HSE06 + SOC gives free carriers (electrons) in C10H10LiNO3 in C2 a Seebeck coefficient at 900 K and a carrier concentration of 1e+18 cm⁻³ of -767 uV/K, a Seebeck coefficient at 900 K and a carrier concentration of 1e+19 cm⁻³ of -568 uV/K, a Seebeck coefficient at 900 K and a carrier concentration of 1e+20 cm⁻³ of -369 uV/K and a Seebeck coefficient at 900 K and a carrier concentration of 1e+21 cm⁻³ of -162 uV/K.